DFT results

| crystal | symmetry | case | theory | remark | result |
|---|---|---|---|---|---|
| Ti5Co8Rh2In5 | I4/m | double counting: fixed, bands: r2scan, kelvin: 600 | r2SCAN+DMFT at 600 K with a fixed double counting, paramagnetic | - | paramagnetic DMFT band gap 0.0 eV |
| Pd2SnS12 | P1 | - | the RPA on formation and cohesion (on r2SCAN's orbitals) | from white Sn | compound formation energy from RPA total energies -0.17 eV atom⁻¹ |
| NiSi2S5 | Cmcm | - | r2SCAN+rVV10 | - | calculated minimum direct band gap 1.34 eV |
| Ba3Sb2 | Pnma | - | r2SCAN+rVV10 | - | compression modulus 27 GPa |